MgScTi [I4mm, #107] / PET-MAD-S 1.6 (machine-learned potential) (remark: without LO-TO splitting) / top optical phonon 240 cm-1
Nb2Al [I4/mmm, #139] / HSEsol+SOC (remark: without LO-TO splitting) / top optical phonon 312 cm-1
ScInN2 [P4mm, #99] / DFT-PBEsol (remark: without LO-TO splitting) / top optical phonon 623 cm-1
FrCs4HBr4 [I4/m, #87], -1.5% axial strain in the [100] direction / PET-MAD-S 1.6 (machine-learned potential) (remark: without LO-TO splitting) / top optical phonon 413 cm-1
PtAg2Cu [Cmmm] / PET-OMat-S (machine-learned potential) (remark: without LO-TO splitting) / top optical phonon 212 cm-1
AuAlS2 [R-3m] / DFT-PBEsol (remark: without LO-TO splitting) / top optical phonon 473 cm-1
CuTlTe2 [I-42d] / DFT (LDA) (remark: without LO-TO splitting) / top optical phonon 201 cm-1
Sc4PS4 [I4/m] / SevenNet-0 (machine-learned potential) (remark: without LO-TO splitting) / top optical phonon 387 cm-1